{"formula": "Sr2RuBiO6", "sg": "Fm-3m", "xc": "DFT-PBEsol", "largest on-site spin moment [μB]": 1.984}
{"formula": "C12H10CuN12", "sg": "P-1", "case": "-0.75% biaxial strain in the (001) plane", "xc": "HSE06+D3(BJ)", "hole conductivity effective mass (directional harmonic mean) [m_0]": 3.296, "largest on-site spin moment [μB]": 0.748}
{"formula": "PbCd4Te5", "sg": "Imm2, #44", "xc": "DFT (LDA)", "remark": "doubtful: it includes the strain energy of another functional's geometry", "E_form [eV/atom]": -0.26}
{"formula": "InAl4As4Sb", "sg": "R3m, #160", "case": "+0.5% biaxial strain parallel to (0001)", "xc": "DFT-PBEsol", "average volume per atom [Å³ per atom]": 25.3}